Crystal & Space group & Case & Functional & Remark & Result \\
\hline
HfZrO4 & Pc & Al on Zr's site next to N on O's site, polar orthorhombic phase, Hf and Zr in alternate (001) planes, charge -1, spin 1/2, on the O site with 1 Hf and 2 Zr at a mean 2.11 Å, about C1 symmetry, nucleus: O with 2 Zr at 2.02 to 2.20 Å and 1 Hf at 2.12 Å, 2.7 Å from the atom with the most spin & PBEsol on HSE06 geometries & - & isotropic ¹⁷O hyperfine constant A_iso -11.1 MHz; axial component of the ¹⁷O hyperfine tensor, (A∥ − A_iso)/2 -9.06 MHz; electric quadrupole interaction constant eQV_zz/h of O-17 1.32 MHz; net unpaired spin inside the atomic Voronoi polyhedron 0.057 electrons \\
baddeleyite-type hafnium dioxide & - & pair made of nitrogen at the oxygen position and calcium at the hafnium position, charge 0, spin 1/2, on the O site with 3 Hf at a mean 2.08 Å, about C1 symmetry, nucleus: O with 1 N at 1.37 Å, 2 Hf at 2.15 to 2.16 Å and 1 Ca at 2.37 Å, 1.37 Å from the atom with the most spin & PBEsol on HSE06 geometries & - & isotropic ¹⁷O hyperfine constant A_iso -7.32 MHz; axial component of the ¹⁷O hyperfine tensor, (A∥ − A_iso)/2 -32.4 MHz; electric quadrupole interaction constant eQV_zz/h of O-17 -9.18 MHz; net unpaired spin inside the atomic Voronoi polyhedron 0.191 electrons \\
zinc monoxide & - & vanadium at the zinc position, charge +1, spin 1, about C3v symmetry, nucleus: O with 1 V at 1.91 Å and 3 Zn at 2.02 to 2.04 Å, 1.91 Å from the atom with the most spin, mean of 3 alike & PBEsol on HSE06 geometries & - & isotropic ¹⁷O hyperfine constant A_iso 1.22 MHz; axial component of the ¹⁷O hyperfine tensor, (A∥ − A_iso)/2 1.89 MHz; electric quadrupole interaction constant eQV_zz/h of O-17 -0.31 MHz; net unpaired spin inside the atomic Voronoi polyhedron 0.026 electrons \\
α-aluminium oxide & - & pair made of germanium at the aluminum position and chlorine at the oxygen position, charge -1, spin 1/2, about C1 symmetry, nucleus: O with 4 Al at 1.86 to 1.99 Å, 2.81 Å from the atom with the most spin & DD-PBE0 on HSE06 geometries & - & isotropic ¹⁷O hyperfine constant A_iso -54.7 MHz; axial component of the ¹⁷O hyperfine tensor, (A∥ − A_iso)/2 -5.42 MHz; electric quadrupole interaction constant eQV_zz/h of O-17 2.32 MHz; net unpaired spin inside the atomic Voronoi polyhedron 0.049 electrons \\
monoclinic ZrO2 & P21/c & Ge on Zr's site next to Hf on Zr's site, charge -1, spin 1/2, about C1 symmetry, nucleus: O with 3 Zr at 2.09 to 2.17 Å, 2.58 Å from the atom with the most spin & HSE06 & this charge is never the stable one & isotropic ¹⁷O hyperfine constant A_iso -56.3 MHz; axial component of the ¹⁷O hyperfine tensor, (A∥ − A_iso)/2 -9.00 MHz; electric quadrupole interaction constant eQV_zz/h of O-17 0.46 MHz; ηQ 0.75; net unpaired spin inside the atomic Voronoi polyhedron 0.070 electrons; net s-electron spin within the atom's projector augmented-wave sphere 0.007 electrons \\
magnesium monoxide & - & pair made of a missing magnesium atom and titanium at the magnesium position, charge -2, spin 1, about C2v symmetry, nucleus: O with 4 Mg at 1.98 to 2.06 Å and 1 Ti at 2.09 Å, 2.09 Å from the atom with the most spin, mean of 2 alike & HSE06 & - & isotropic ¹⁷O hyperfine constant A_iso 2.01 MHz; axial component of the ¹⁷O hyperfine tensor, (A∥ − A_iso)/2 -2.27 MHz; electric quadrupole interaction constant eQV_zz/h of O-17 0.95 MHz; ηQ 0.57; net unpaired spin inside the atomic Voronoi polyhedron 0.034 electrons; net s-electron spin within the atom's projector augmented-wave sphere -0.001 electrons \\
tetragonal germanium oxide & - & pair made of the hydrogen interstitial and arsenic at the germanium position, charge +1, spin 1/2, about C1 symmetry, nucleus: O with 2 Ge at 1.87 to 1.90 Å and 1 As at 1.97 Å, 1.97 Å from the atom with the most spin & HSE06 & this charge is never the stable one & isotropic ¹⁷O hyperfine constant A_iso -110 MHz; axial component of the ¹⁷O hyperfine tensor, (A∥ − A_iso)/2 -13.4 MHz; electric quadrupole interaction constant eQV_zz/h of O-17 8.09 MHz; ηQ 0.21; net unpaired spin inside the atomic Voronoi polyhedron 0.085 electrons; net s-electron spin within the atom's projector augmented-wave sphere 0.012 electrons \\
zircon-type ZrSiO4 & - & pair made of a missing oxygen atom and lanthanum at the zirconium position, charge -2, spin 1/2, about Cs symmetry, nucleus: O with 1 Si at 1.72 Å and 2 Zr at 2.08 to 2.21 Å, 4.37 Å from the atom with the most spin, mean of 2 alike & PBEsol on HSE06 geometries & - & isotropic ¹⁷O hyperfine constant A_iso -19.0 MHz; axial component of the ¹⁷O hyperfine tensor, (A∥ − A_iso)/2 -1.44 MHz; net unpaired spin inside the atomic Voronoi polyhedron 0.014 electrons \\
HfSiO4 & I41/amd & P on Si's site next to P on Si's site, charge +1, spin 1/2, about C1 symmetry, nucleus: O with 1 P at 1.61 Å and 2 Hf at 2.23 to 2.28 Å, 1.61 Å from the atom with the most spin & r²SCAN on HSE06 geometries & this charge is never the stable one; in a test radical the isotropic part was over 25% off the all-electron value & isotropic ¹⁷O hyperfine constant A_iso -17.9 MHz; axial component of the ¹⁷O hyperfine tensor, (A∥ − A_iso)/2 -3.74 MHz \\
α-quartz SiO2 & P3221 & C on O's site next to interstitial Cu, charge +2, spin 1/2, about C1 symmetry, nucleus: O with 2 Si at 1.69 to 1.70 Å and 1 Cu at 1.89 Å, 3.24 Å from the atom with the most spin & DD-PBE0 on HSE06 geometries & may be spin-contaminated & isotropic ¹⁷O hyperfine constant A_iso 19.4 MHz; axial component of the ¹⁷O hyperfine tensor, (A∥ − A_iso)/2 4.56 MHz; electric quadrupole interaction constant eQV_zz/h of O-17 5.55 MHz; net unpaired spin inside the atomic Voronoi polyhedron -0.018 electrons \\
InGaZnO4 & P2/m & Co on Ga's site, Ga and Zn ordered in rows, charge -1, spin 3/2, about Cs symmetry, nucleus: O with 2 Zn at 1.94 Å, 1 Co at 2.00 Å and 1 Ga at 2.01 Å, 2.0 Å from the atom with the most spin & HSE06 & - & isotropic ¹⁷O hyperfine constant A_iso -12.8 MHz; axial component of the ¹⁷O hyperfine tensor, (A∥ − A_iso)/2 -2.44 MHz; electric quadrupole interaction constant eQV_zz/h of O-17 0.73 MHz; ηQ 0.45; net unpaired spin inside the atomic Voronoi polyhedron 0.054 electrons; net s-electron spin within the atom's projector augmented-wave sphere 0.004 electrons \\
rutile (titanium(IV) oxide) & - & cobalt at the titanium position, charge +2, spin 3/2, about Cs symmetry, nucleus: O with 1 Co at 1.83 Å and 2 Ti at 2.17 to 2.20 Å, with the most spin, mean of 2 alike & HSE06 & a lower, rearranged state exists & isotropic ¹⁷O hyperfine constant A_iso -18.6 MHz; axial component of the ¹⁷O hyperfine tensor, (A∥ − A_iso)/2 -41.4 MHz; electric quadrupole interaction constant eQV_zz/h of O-17 -11.6 MHz; ηQ 0.62; net unpaired spin inside the atomic Voronoi polyhedron 0.832 electrons; net s-electron spin within the atom's projector augmented-wave sphere 0.013 electrons \\
beta-Ga2O3 & C2/m & Cd on Ga's site, charge 0, spin 1/2, on the Ga site with 6 O at a mean 2.00 Å, about C1 symmetry, nucleus: O with 3 Ga at 1.86 to 2.07 Å and 1 Cd at 2.21 Å, 4.35 Å from the atom with the most spin & DD-PBE0 on HSE06 geometries & - & isotropic ¹⁷O hyperfine constant A_iso -23.7 MHz; axial component of the ¹⁷O hyperfine tensor, (A∥ − A_iso)/2 -17.6 MHz; electric quadrupole interaction constant eQV_zz/h of O-17 -2.30 MHz; net unpaired spin inside the atomic Voronoi polyhedron 0.103 electrons \\